DFT results

r2SCAN meta-GGA predicts that an In atom (bonded to 5 O; to 6 O without the defect; 2.52 Å from the defect) at an O vacancy holding two H (charge +2; as one H on metal and a hydroxyl; the missing O was bonded to 4 In; nearest metals In at 2.1 Å, In at 2.2 Å, In at 2.5 Å, In at 2.6 Å and Ga at 3.6 Å) in amorphous indium gallium oxide with an atomic In:Ga ratio of 2:1 (remark: not checked against measurements; a learned potential made the glass; without the cell's charged background, about 0.2 eV higher per unit of positive charge; with the core hole its sign may differ) has a ΔEB(In 1s, initial state) with respect to the pristine-film In average of 0.36 eV and an initial-state indium 1s core-electron binding energy minus that of the same atom without the defect of 0.22 eV.
GGA-PBEsol predicts that gallium diffusion along the Σ11 (113)[1-10] symmetric tilt grain boundary in face-centered cubic rhodium (remark: the same calculation in r2SCAN missed its lab check) has a diffusion barrier of the Ga_RhV_Rh pair along [1-10] of 1.01 eV, a diffusion barrier of the Ga_RhV_Rh pair along [33-2] of 1.84 eV, an Em(Ga_i) along [1-10], interstitial or interstitialcy of 1.93 eV and an Em(Ga_i) along [33-2], interstitial or interstitialcy of 2.05 eV.
ωB97M-V//ωB97X-D3(BJ) predicts that the gas-phase dissociative electron attachment e⁻ + Mn(OH)(acac) → Mn(acac)⁻ + OH (acac: acetylacetonato) (remark: not checked against measurements) has an Eth (thermochemical, 0 K) of 3.86 eV.
r2SCAN meta-GGA gives the Ba(Hf)-N(O) associate in monoclinic hafnia (space group P21/c) (ground-state structure at each charge state q) (remark: not checked against measurements) a lowest diagonal component of the elastic dipole tensor in its principal axes, for charge state -1 and a Fermi level at the valence band edge (positive if it swells the crystal) of 20.8 eV, a middle eigenvalue of the elastic dipole tensor, charge state -1, EF at the valence band maximum (positive for lattice expansion) of 24.1 eV and a largest elastic dipole eigenvalue at charge -1, Fermi energy at the valence-band maximum (positive if the lattice expands) of 35.4 eV.
r2SCAN with semicore states predicts that a Zn atom (bonded to 4 O at 1.94 to 2.02 Å) in amorphous indium zinc oxide with an atomic In:Zn ratio of 1:3 (melt-quench model no. 5, without defects) (remark: such values missed their lab check; a learned potential made the glass) has an electric quadrupole interaction constant C_Q(⁶⁷Zn) of 14.5 MHz.
r2SCAN-D4//ωB97X-D3(BJ) predicts that the homogeneous gas reaction in which Pt(CH3)2F4 and Al(CH3)3 swap ligands to yield Pt(CH3)3F3 and Al(CH3)2F (remark: not checked against measurements; a species has a lower, rearranged form) has an enthalpy of reaction at 298 K of -207.0 kJ mol⁻¹.
HSE06 hybrid DFT predicts that the B(Al)-S(N) associate in wurtzite aluminum nitride (charge 0, spin 1/2, about Cs symmetry, nucleus: Al with 4 N at 1.87 to 1.93 Å, 3.09 Å from the atom with the most spin, mean of 2 alike) (remark: this charge is never the stable one; the isotropic part lacks core polarization) has an a_iso(²⁷Al) of 16.3 MHz and a ²⁷Al anisotropic hyperfine constant b (A∥ = a + 2b) of 1.25 MHz.
RPBE on r2SCAN+rVV10 geometries predicts that a short-circuited RuO2(100)/Hf0.5Zr0.5O2(001)/RuO2(100) capacitor with a polar Pca2_1 film and O-terminated electrodes (8 cation planes thick, ordered alloy, rutile RuO2 strained to fit the film, abrupt single-domain model, polarization counted from cubic fluorite, with 1 O added for each outermost cation at its top interface, at the top electrode) (remark: the same calculation in r2SCAN+rVV10 missed its lab check; carriers spilled into the film in r2SCAN+rVV10, so barriers and fields reflect a pinned band edge, not the interface; sensitive to spin; includes any change in the interface's bonding) has an electron barrier with polarization pointing away from the electrode minus that with it pointing toward the electrode of -1.16 eV.
r2SCAN meta-GGA predicts that an In atom (neighbours O at 2.14, 2.15, 2.21, 2.26, 2.27 and 2.31 Å; nearest metal Ga at 3.21 Å; 4.72 Å from the defect) at an O vacancy holding one H (charge 0; as H on metal; the missing O was bonded to 3 In; nearest metals In at 2.0 Å, In at 2.1 Å, In at 2.1 Å, Ga at 3.5 Å and In at 3.8 Å) in amorphous indium gallium zinc oxide with an atomic ratio of In:Ga:Zn = 3:1:1 (remark: a learned potential made the glass; it may ionize in a larger cell; this form is never the stable one in HSE06) has a s-orbital spin population in the atom's PAW sphere of 0.004 electrons, a p-orbital spin population in the atom's PAW sphere of 0.001 electrons and an atomic d spin population ρd within the PAW radius of 0.001 electrons.
r2SCAN on HSE06 geometries gives the Mg(Al)-Si(Al) associate in alpha-aluminum oxide (charge -1, spin 1/2, about C1 symmetry, nucleus: Al with 6 O at 1.83 to 2.01 Å, 3.37 Å from the atom with the most spin) (remark: this charge is never the stable one) an aluminum-27 nuclear quadrupole coupling eQV_zz/h of 2.38 MHz and an integrated spin magnetization in the atom's Voronoi volume of 0.006 electrons.
r2SCAN+rVV10 predicts that the Ir(001)/P4mm-PbZr0.5Ti0.5O3(001)/Ir(001) junction in short circuit (17 cation planes thick, ending in (Zr,Ti)O2, ordered alloy, fcc Ir strained to fit the film, abrupt single-domain model, at the interface that the polarization points toward) (remark: not checked against measurements) has a density of atomic contacts across the interface between film-side O and electrode-side Ir of 12.6 per nm², a shortest distance from a film oxygen atom to an electrode iridium atom of 2.23 Å, an average length of interfacial contacts between O atoms of the film and Ir atoms of the electrode of 2.23 Å, a density of atomic contacts across the interface between film-side Ti and electrode-side Ir of 12.6 per nm², a shortest distance from a film titanium atom to an electrode iridium atom of 2.72 Å and an average length of interfacial contacts between Ti atoms of the film and Ir atoms of the electrode of 2.72 Å.
HSE06-D3(BJ)//r2SCAN+rVV10 gives the etch step (*Ge)2GeBr2 + HCl(g) → (*Ge)GeBr2Cl + *GeH (HCl breaking the Ge-Ge back bond; once the site has reacted with 1 Br2) on Br/Ge(100)-(2×1) with Br-Ge-Ge-Br dimers (simulation box with 1.28 nm² in-plane area) (remark: includes the strain of a crowded layer; its k-points omit Γ, so the gap may be too wide; one ligand starts as a bridge to another atom) a calculated band gap of the thin slab before the reaction step, including surface states of 1.41 eV, an E_HOMO (slab, before reaction, vs. vacuum) of -6.20 eV and a slab conduction band minimum (CBM) including surface states, relative to vacuum, before reaction of -4.79 eV.